Calculations on F on the O site in rhombohedral perovskite lanthanum aluminum oxide with r2SCAN meta-GGA yield a Bader charge of the F atom (defect charge +1) of -0.91 e.
Calculations on the vacancy–Ga complex (V_{As}–Ga_{As}) in zincblende gallium monoarsenide (space group F-43m, no. 216) (charge 0, spin 1/2, about C1 symmetry, nucleus: Ga with 3 As at 2.43 to 2.51 Å and 1 Ga at 2.48 Å, 2.48 Å from the atom with the most spin) with HSE06 hybrid DFT yield a net spin on the atom (in its Voronoi cell) of 0.133 electrons, a net s spin on the atom (in its PAW sphere) of 0.033 electrons, a net p spin on the atom (in its PAW sphere) of 0.089 electrons and a net d spin on the atom (in its PAW sphere) of 0.007 electrons.
With r2SCAN+rVV10, we obtain for the band of the bend of OH bonded to Si (the 2nd highest in wavenumber of 3 such; one mode per cell) at the reacting site before the step O-H* + SiMe3(NC4H8) → O-SiMe2(NC4H8)* + CH4 on amorphous SiO2 with 4.1 OH/nm² (1.5 nm² cell) (remark: such values missed their lab check in r2SCAN+rVV10; one small patch, and a learned potential made the glass) a harmonic wavenumber of 921 cm-1.
Calculations on a single Si adatom on monolayer WS2 with transition-state theory on HSE06//r2SCAN+rVV10 with r2SCAN+rVV10's prefactor (remark: the same calculation in r2SCAN+rVV10 missed its lab check on barriers; assumes that the spin changes freely along the path) yield a rate per path of hopping in the easiest direction (25 °C) of 110000 s⁻¹, a rate per path of hopping in the easiest direction (100 °C) of 2.9e+06 s⁻¹, a rate per path of hopping in the easiest direction (250 °C) of 1.2e+08 s⁻¹ and a rate per path of hopping in the easiest direction (400 °C) of 9e+08 s⁻¹.
With HSE06 hybrid DFT, we obtain for the Ti–O complex (Ti_{Al}–O_{N}) in wurtzite aluminium nitride (charge +1, spin 1/2, about Cs symmetry, nucleus: Al with 4 N at 1.88 to 1.89 Å, 3.23 Å from the atom with the most spin) a quadrupole coupling eQVzz/h of ²⁷Al of -1.48 MHz, a field-gradient asymmetry η of 0.44, a net spin on the atom (in its Voronoi cell) of 0.008 electrons, a net s spin on the atom (in its PAW sphere) of 0.002 electrons, a net p spin on the atom (in its PAW sphere) of 0.003 electrons and a net d spin on the atom (in its PAW sphere) of 0.001 electrons.
With r2SCAN meta-GGA, we obtain for a Ga atom (bonded to 4 O; 2.57 Å from the defect) at interstitial H (charge -1; as a hydroxyl; nearest metals In at 2.4 Å, Zn at 2.4 Å, In at 2.5 Å, Ga at 2.6 Å and In at 3.1 Å) in In-Ga-Zn oxide (amorphous, 3:2:1 metal atomic ratio) (remark: such values missed their lab check; a learned potential made the glass; metals trap two of the electrons, and in HSE06 such forms are almost never as stable as charge +1) a quadrupole coupling C_Q of ⁷¹Ga of 13.8 MHz and a field-gradient asymmetry η of 0.69.
With PBEsol ΔSCF on r2SCAN+rVV10 geometries, we obtain for a surface Al atom (bonded to 3 O, and to C of the adsorbate; 0.2 Å below the adsorbate-free surface's top heavy atom) beside reacted GaMe3 (split into C2H6Ga (on O) and CH3 (on Al)) on bare a-Al2O3 (coverage 0.90 per nm²) (remark: its lab check passed, but had no case like this; one small patch, and a learned potential made the glass; its calibration, in a metal, may not carry over; other products may be lower) a core-level Al 2p3/2 binding energy (from the vacuum level of the adsorbate-free surface, calibrated to one measured line) of 78.87 eV.
Calculations on an O atom (bonded to 3 In at 2.10 to 2.12 Å) in amorphous In-Zn oxide (In:Zn = 5:1) (defect-free, quenched sample 6) with r2SCAN meta-GGA (remark: such values missed their lab check; a learned potential made the glass) yield a quadrupole coupling C_Q of ¹⁷O of 4.86 MHz and a field-gradient asymmetry η of 0.61.
Calculations on gaseous SiH2Et2 (name: diethylsilane) with binary-encounter-Bethe (BEB) theory on G0W0 levels//ωB97X-D3(BJ) (remark: not checked against measurements) yield an electron energy at the peak of the ionization cross section of 68 eV.
With rev-vdW-DF2, we obtain for the surface step MoOF4* + Al* → MoOF3* + AlF* on an Mo(110) slab carrying 14.3 preadsorbed Al atoms per nm² (1.12 nm² cell) (remark: this method missed its lab check on clean surfaces' barriers; an adsorbed state may be short-lived; it may split as it lands; the saddle has no imaginary mode on a rigid slab) an activation barrier from the separately adsorbed reactants of 0.55 eV.
Calculations on C on Si's site next to F on C's site in 4H-SiC (space group P63mc) (on the hexagonal site of Si and the quasi-cubic site of C, and after taking an electron on the hexagonal site of C and the hexagonal site of Si, net spin 1 μB at charge -2 and 0 μB at charge -3, in a metastable form at charge -3) with r2SCAN meta-GGA (remark: one charge is never the lowest (negative U); one charge would lose its carrier to a band; the carrier changes its orbital on the way; such barriers missed their lab check, and real ones can be far lower) yield a classical capture barrier from the configuration-coordinate curves (electron capture at charge -2) of 0.18 eV and a Marcus capture barrier (electron capture at charge -2) of 0.18 eV.
Calculations on Ca in solid solution in trigonal intermetallic Ni2Al3 (space group P-3m1, no. 164) (rich limits set by the pure elements or spontaneous vacancies, ignoring other compounds) with RPBE on r2SCAN geometries (remark: the same calculation in r2SCAN missed its lab check; this route is in doubt) yield an equilibrium activation energy of diffusion by Ni vacancies, from its most stable site (Ni-rich) of 5.68 eV, an equilibrium activation energy of diffusion by Al vacancies, from its most stable site (Ni-rich) of 2.29 eV, an equilibrium activation energy of diffusion by Ni vacancies, from its most stable site (Al-rich) of 1.71 eV and an equilibrium activation energy of diffusion by Al vacancies, from its most stable site (Al-rich) of 3.28 eV.